PBE+D3(BJ) predicts that 3R-tungsten disulfide ((0001) biaxial strain, ε = -1.2%) has an a of 3.119 angstrom, a c of 18.22 angstrom, a calculated density of 8.048 g/cc, an avg. NN distance rNN of 2.400 angstrom, a minimum first-shell distance around W of 2.400 angstrom and a d_max from W to its first coordination shell of 2.401 angstrom. When unstrained WS2 (3R, R3m) is measured, the density is 7.73 g/cm³. When unstrained WS2 (rhombohedral, R3m) is measured, a = 3.162, c = 18.5 Å.
PET-OMat-S+D3(BJ) (machine-learned potential) gives MgSiN2 (magnesium silicon nitride) (P3m1) a volume of 11 Å³/atom.
r2SCAN meta-GGA predicts that Cs2NaBiI6 (P4/mmm) (P4/mmm order with 67% unlike pairs) has a volume of 48 Å³/atom.
RPBE gives HfZrO4 (HZO) (P-4m2) ((001) biaxial strain, ε = -2%) a total energy per atom referenced to zero strain of 16.00 meV per atom and an average in-plane stress (tensile positive) of -10.98 GPa.
GGA-PBE predicts that HfWCN (P4/mmm) (lattice fixed to that of HfNbCN) has an avg. NN distance rNN of 2.251 angstrom and an average distance from the W site to its 6 nearest neighbors of 2.260 angstrom.
r2SCAN+D3(BJ) predicts that MoTe4Br (P-1) (under 4 GPa) has an a of 6.719 angstrom, a unit-cell parameter b of 7.482 angstrom, a c of 7.471 angstrom, a calculated density of 7.033 g/cc, an avg. NN distance rNN of 2.738 angstrom and a minimum first-shell distance around Br of 2.910 angstrom.
GGA-PBEsol gives BaSrTi2O6 (BST50) (P4/mmm) ((100) biaxial strain, ε = +1.5%) an electron effective mass m* of 0.58 m₀.
GGA-PBE gives GeTi2O6 (C222) (remark: doubtful) an electron effective mass m* of 1.59 m₀.
HSE06 hybrid DFT gives MgCdZnO3 (P-3m1) a calculated Eg^dir of 2.587 eV.
GGA-PBE gives PbSi2Ge3 (C222) a volume of 25 Å³/atom.
LAK predicts that PtNi2 (P-3m1) has a density of states within about 0.2 eV of the Fermi energy of 1.047 states/eV per atom, an average Fermi velocity of 3.538 10⁵ m/s, a spin polarisation of the electronic states near the Fermi level of -71.97 % and a largest local magnetic moment (spin contribution) of 0.916 μ_B.
GGA-PBEsol predicts that L12 LaTl3 has a C44 of 26.19 GPa, an isotropic Poisson ratio (VRH) of 0.307, a polycrystalline P-wave velocity of 2.665 km/s, a transverse elastic wave velocity in the polycrystal of 1.406 km/s and a Debye temperature derived from elastic moduli of 154.3 K.
GGA-PBE predicts that TaSi (Cmmm) has a density of states within about 0.2 eV of the Fermi energy of 0.409 states/eV per atom and an average Fermi velocity of 8.373 10⁵ m/s.
GGA-PBEsol predicts that Cd3HgZnSe5 (Cm) (Cm ordered phase, 67% dissimilar pairs) has an E_form of -0.5 eV per atom.
HSE06 hybrid DFT gives Pb3ZrTi2O9 (Cmm2) (under 2.5 GPa) a calculated energy gap of 3.4 eV.
SevenNet-l3i5 (machine-learned potential) predicts that Pb2Ga2Te5 (Cm) has a volume of 36 Å³/atom.